PbIn2CrF8 in P-1
functional: r²SCAN+U shifted to the HSE06 gap
refractive index at long wavelengths: 1.74
electronic permittivity: 3.03
refractive index at 589 nm: 1.78
birefringence at long wavelengths: 0.164
birefringence at 589 nm: 0.200
Abbe number: 23

Cu2FeIrO4 in P-3m1
functional: r²SCAN+U shifted to the HSE06 gap
refractive index at long wavelengths: 2.68
electronic permittivity: 7.18
refractive index at 589 nm: 2.87
birefringence at long wavelengths: 0.147
birefringence at 589 nm: 0.228
onset of direct absorption at 1 per μm: 1.59 eV

Li2Mg3NpS6 in C2/m
functional: r²SCAN shifted to the HSE06 gap
refractive index at long wavelengths: 2.28
electronic permittivity: 5.22
refractive index at 589 nm: 2.39
birefringence at long wavelengths: 0.046
birefringence at 589 nm: 0.058
Abbe number: 16

Cs3LaPm2Te6 in C2/m
functional: r²SCAN+rVV10 shifted to the HSE06 gap
refractive index at long wavelengths: 2.45
electronic permittivity: 6.01
refractive index at 589 nm: 2.76
birefringence at long wavelengths: 0.123
birefringence at 589 nm: 0.230
onset of direct absorption at 1 per μm: 2.64 eV

Cs2TiCl2F4 in C2/m
functional: r²SCAN+rVV10 shifted to the HSE06 gap
refractive index at long wavelengths: 1.66
electronic permittivity: 2.76
refractive index at 589 nm: 1.69
birefringence at long wavelengths: 0.124
birefringence at 589 nm: 0.145
Abbe number: 34

BaBe2(BO3)F3 in P6_3
functional: r²SCAN shifted to the HSE06 gap
refractive index at long wavelengths: 1.53
electronic permittivity: 2.35
refractive index at 589 nm: 1.54
birefringence at long wavelengths: 0.049
birefringence at 589 nm: 0.050
Abbe number: 95

ordered Na0.8Li0.2NiO2 in C2/m
functional: r²SCAN+U shifted to the HSE06 gap
refractive index at long wavelengths: 2.26
electronic permittivity: 5.09
refractive index at 589 nm: 2.46
birefringence at long wavelengths: 0.527
birefringence at 589 nm: 0.616
onset of direct absorption at 1 per μm: 2.42 eV

SrCuCmS3 in Cmcm
functional: r²SCAN shifted to the HSE06 gap
refractive index at long wavelengths: 2.48
electronic permittivity: 6.13
refractive index at 589 nm: 2.64
birefringence at long wavelengths: 0.105
birefringence at 589 nm: 0.129
onset of direct absorption at 1 per μm: 2.89 eV

Ca2CdSb2 in Pnma
functional: r²SCAN+rVV10 shifted to the HSE06 gap
refractive index at long wavelengths: 3.33
electronic permittivity: 11.1
refractive index at 589 nm: 4.40
birefringence at long wavelengths: 0.162
birefringence at 589 nm: 0.589
onset of direct absorption at 1 per μm: 1.32 eV

C4H8Br2O2Zn in P2_1/c
functional: r²SCAN+rVV10 shifted to the HSE06 gap
refractive index at long wavelengths: 1.67
electronic permittivity: 2.78
refractive index at 589 nm: 1.69
birefringence at long wavelengths: 0.079
birefringence at 589 nm: 0.086
Abbe number: 45

Rb3La2NdO6 in C2/m
functional: r²SCAN shifted to the HSE06 gap
refractive index at long wavelengths: 1.85
electronic permittivity: 3.43
refractive index at 589 nm: 1.89
birefringence at long wavelengths: 0.082
birefringence at 589 nm: 0.089
Abbe number: 36

Ag2CdPdCl6 in P1
functional: r²SCAN+rVV10 shifted to the HSE06 gap
refractive index at long wavelengths: 2.11
electronic permittivity: 4.45
refractive index at 589 nm: 2.30
birefringence at long wavelengths: 0.329
birefringence at 589 nm: 0.525
onset of direct absorption at 1 per μm: 2.49 eV

TaHS2 in R3m
functional: r²SCAN+rVV10 shifted to the HSE06 gap
refractive index at long wavelengths: 2.97
electronic permittivity: 8.84
refractive index at 589 nm: 3.21
birefringence at long wavelengths: 0.330
birefringence at 589 nm: 0.435
Abbe number: 10

RbSn2MoF8 in P-1
functional: r²SCAN+U shifted to the HSE06 gap
refractive index at long wavelengths: 1.70
electronic permittivity: 2.90
refractive index at 589 nm: 1.74
birefringence at long wavelengths: 0.082
birefringence at 589 nm: 0.095
Abbe number: 24

BaHoFe2O5 in Pmma
functional: r²SCAN+U shifted to the HSE06 gap
refractive index at long wavelengths: 2.17
electronic permittivity: 4.70
refractive index at 589 nm: 2.28
birefringence at long wavelengths: 0.064
birefringence at 589 nm: 0.114
onset of direct absorption at 1 per μm: 2.34 eV

AcFeSbO6 in P-31c
functional: r²SCAN+U shifted to the HSE06 gap
refractive index at long wavelengths: 2.21
electronic permittivity: 4.88
refractive index at 589 nm: 2.21
birefringence at long wavelengths: 0.307
birefringence at 589 nm: 0.800
onset of direct absorption at 1 per μm: 1.55 eV